formula & case & method & remark & TS energy vs. gas-phase reactant [eV] \\
\hline
the reaction (CH3)2NNH2* → N(CH3)2* + NH2* on Ir(111) precovered with 7.8 Cl per nm² & 1.03 nm² cell & r²SCAN+rVV10//rev-vdW-DF2 & the same calculation in rev-vdW-DF2 missed its lab check on clean surfaces' barriers; the barrier may be too high, as the path starts above the reactants' lowest state; the saddle has no imaginary mode on a rigid slab; the layer rearranges into a higher form than its reference, and a lower one may exist; the search may have missed a lower arrangement of the layer; any barrier to entering the layer is left out & 0.07 \\
surface reaction HCOOH_ads → COOH_ads + H_ads on Mo(110) with 5.3 × 10¹⁴ cm⁻² of preadsorbed I & slab cell with a surface area of 1.12 nm² & r²SCAN+rVV10//rev-vdW-DF2 & the same calculation in rev-vdW-DF2 missed its lab check on clean surfaces' barriers; the barrier may be too high, as the path starts above the reactants' lowest state; the layer rearranges into a higher form than its reference, and a lower one may exist; any barrier to entering the layer is left out & -0.68 \\